Q: What does SevenNet-0 (machine-learned potential) give for trigonal BiIn5Ag2Ni2 (P3m1, #156) (remark: without LO-TO splitting)?
A: The maximum zone-center phonon frequency (no LO-TO splitting) is 169 cm^-1.

Q: What does r²SCAN give for tetragonal CuPdTiHf (P4mm, #99)?
A: The formation energy is -0.4 eV/atom.

Q: What does SCAN+rVV10 give for orthorhombic WNb2HfSi2 (Fmm2, #42)?
A: The V/N is 16 Å^3/atom.

Task: estimate the GGA-PBEsol result for orthorhombic Au2InSb (100) (Pmmn, #59) (4.3 Å thick).
Answer: γ_surf 0.7 J m⁻²

Task: estimate the r²SCAN result for Li incorporated on the Si sublattice (site 2 of 3) in β′-Mg9Si5 (1/10 substitution).
Answer: D(E) averaged from about 0.4 eV below to about 0.4 eV above E_F 0.207 states/eV per atom

Task: estimate the r²SCAN result for orthorhombic ZnFrI3 (010) (Cmc21, #36) (7.4 Å thick).
Answer: CBM depth below vacuum 2.3 eV

Task: estimate the GGA-PBEsol result for Sb incorporated on the As sublattice in wurtzite aluminum arsenide (1/24 substitution).
Answer: calculated maximum gap around the Fermi energy 1.558 eV and calculated energy gap between occupied and unoccupied states 1.558 eV
Experiment gives undoped AlAs (F-43m) a band gap of 2.16 eV (298 K).

Task: estimate the GGA-PBEsol result for a neutral V-on-Ir antisite (site 1 of 2) in VCrIr6 (P-6m2) (24-atom cell, from the pure elements).
Answer: formation energy -0.2 eV